Calculated properties

- RuV5Si2 [P-4m2], germanium incorporated on the silicon sublattice, substituted fraction x = 1/8: r²SCAN+SOC density of states N(E) averaged over approximately EF ± 0.4 eV 0.554 states/eV per atom
- Al2Ru [I4/mmm], magnesium incorporated on the aluminum sublattice, substituted fraction x = 1/18: LDA (remark: doubtful: it includes the strain energy of another functional's geometry) energy of substitution 0.99 eV
- KYTe2 [R-3m]: r2SCAN lattice parameter along the a axis 4.492 Å, cell length c 24.52 Å
- HgCdZn2Se4 [I-42m]: r2SCAN cell volume per atom 25.8 Å³ per atom
- MgP2 [P4_32_12], tellurium incorporated on the phosphorus sublattice (site 1 of 2), substituted fraction x = 1/32: r2SCAN calculated largest eigenvalue gap in the neighborhood of the Fermi level 1.308 eV, calculated ε(lowest unoccupied) − ε(highest occupied) 0.000 eV
- RbNaS [P4/nmm], K substituting for Na, 1 in 8: WC calculated largest eigenvalue gap in the neighborhood of the Fermi level 2.321 eV, calculated ε(lowest unoccupied) − ε(highest occupied) 2.321 eV
- Cu7Au3 [C2/m], (1 0 0) facet, 6.6 Å thick layer: HSEsol (remark: doubtful: it includes the strain energy of another functional's geometry) specific surface energy 1.54 J/m^2
- Ag2GeS3 [Imm2], (1 0 0) facet, 3.8 Å thick layer: PBEsol ionization potential (IP) 5.43 eV
- ZrCu2S3 [C2/m], (0 0 1) facet, 12.8 Å thick layer: WC (remark: doubtful: it includes the strain energy of another functional's geometry) specific surface energy 0.51 J/m^2
- BeCd3TeSe3 [R3m]: HSE06 cell volume per atom 26.9 Å³ per atom
- Zn2LaBaSi2 [P-3m1]: MACE-MPA-0 (machine-learned potential) lowest optical-branch frequency at the BZ center (negative for an imaginary mode) 71.31 cm-1
- PtRb2Te2 [C2/m], lithium incorporated on the platinum sublattice, substituted fraction x = 1/7: DD-PBE0 calculated largest eigenvalue gap in the neighborhood of the Fermi level 1.365 eV, calculated ε(lowest unoccupied) − ε(highest occupied) 0.300 eV, largest single-site spin moment (m_max) 0.083 Bohr magnetons
- MoSTe [P3m1], iodine incorporated on the sulfur sublattice (site 1 of 3), substituted fraction x = 1/12: LDA (remark: doubtful: it includes the strain energy of another functional's geometry) energy of substitution 1.48 eV
- MnTiSc2Si2 [P-4m2], (0 0 1) facet, 21.1 Å thick layer: LDA (remark: doubtful: it includes the strain energy of another functional's geometry) specific surface energy 1.28 J/m^2
- Sn2PtS6 [C2/m], sheet, 2 layers: r²SCAN+D3(BJ) ionization potential (IP) 6.61 eV
- Sc3Zn4Al2 [C2/m], (001) surface, 21.8 Å film: HSE03 calculated band-gap energy 0.00 eV
- Nb4B2SnGe [P-6m2], neutral tin antisite on the germanium site, supercell of 32 atoms: PBEsol density of states N(E) averaged over approximately EF ± 0.4 eV 0.455 states/eV per atom
- Co2Ni7 [P-31m], (11-20) surface, 4.2 Å film: HSE06 (remark: doubtful: it includes the strain energy of another functional's geometry) specific surface energy 1.88 J/m^2
- AuRuTi2 [P4/mmm], zirconium incorporated on the titanium sublattice, substituted fraction x = 1/16: PBEsol density of states N(E) averaged over approximately EF ± 0.4 eV 0.946 states/eV per atom
- AgCuLiCsBr4 [C2]: r2SCAN hole eff. mass (directional harmonic avg.) 1.228 mₑ, alloy formation enthalpy from the I222 parent compounds CsLiCu2Br4 and CsLiAg2Br4 2.026 meV atom⁻¹
- HfV2P [Cmcm]: PBEsol (remark: without LO-TO splitting) ω_max(Γ) 462 cm-1
- Ni4Rh [I4/m]: PET-OMat-S (machine-learned potential) bulk modulus K 205 GPa
- HfCoAl5 [P4/mmm], neutral Hf vacancy, 28-atom cell, from the pure elements: HSE06 (remark: doubtful: it includes the strain energy of another functional's geometry) formation energy E_f 1.76 eV
- BeSrSbH [P3m1], (11-20) facet, 16.8 Å thick layer: HSE06 specific surface energy 0.75 J/m^2